{"compound": "B2CaFeRu", "space_group": "I-4m2, tetragonal", "method": "DFT-r2SCAN", "spectral reflectance R(λ) at 450 nm [%]": 33, "spectral reflectance R(λ) at 550 nm [%]": 37, "spectral reflectance R(λ) at 633 nm [%]": 40, "spectral reflectance R(λ) at 650 nm [%]": 41}
{"compound": "MgNiRhGe", "space_group": "F-43m", "method": "DFT-r2SCAN", "spectral reflectance R(λ) at 450 nm [%]": 40, "spectral reflectance R(λ) at 550 nm [%]": 44, "spectral reflectance R(λ) at 633 nm [%]": 45, "spectral reflectance R(λ) at 650 nm [%]": 45}